DFT results

At the PBEsol+DMFT level, ErCo2Si2 (I4/mmm) shows a largest long-lived d-shell local moment in the paramagnetic state of 0.091 Bohr magnetons and a largest instantaneous d-electron local moment of 1.367 Bohr magnetons.
According to r2SCAN, the cobalt zirconium titanium germanide Co₂Zr₂TiGe₄ (Cm, #8) has an average distance from Ti to its 6 nearest neighbors of 2.732 Å and an average distance from Zr to its 6 nearest neighbors of 2.802 Å.